Calculated properties

r²SCAN gives a (11$\bar{2}$0)-oriented surface of MgBe$_2$As$_2$ (P$\bar{3}$m1, #164) (7.5 Å thick) a surface energy of 0.8 J/m².
r²SCAN gives a (1 1 0)-oriented surface of RuCoNiAl (F$\bar{4}$3m, #216) (6.1 Å thick) (remark: doubtful: it includes the strain energy of another functional's geometry) a surface energy of 2.2 J/m².
LDA gives the (001) surface of Ta2NbC3 (Immm) (9.5 Å film) (remark: doubtful: it includes the strain energy of another functional's geometry) a surface energy of 3.8 J/m².
GGA-PBE predicts that a (0 1 0)-oriented surface of RuAs$_4$ (P2$_1$/c, #14) (7.6 Å thick) has a surface energy of 1.1 J/m².
GGA-PBE predicts that a (10$\bar{1}$0)-oriented surface of W$_2$Mo (P$\bar{3}$m1, #164) (15.4 Å thick) (remark: doubtful: it includes the strain energy of another functional's geometry) has a surface energy of 3.4 J/m².
PET-MAD-S 1.6 (machine-learned potential) predicts that a (1 1 1)-oriented surface of L12 Ag$_3$In (4.9 Å thick) has a surface energy of 0.7 J/m².
EAM (force field) gives the (10-10) surface of hcp Co (P63/mmc) (6.4 Å film) a surface energy of 2.4 J/m². As measured, Co (β (HCP), P63/mmc) has a mean surface energy of 2.1 J/m².
GGA-PBE gives the (010) surface of LaYO3 (P21/m) (7.6 Å film) a surface energy of 1.0 J/m².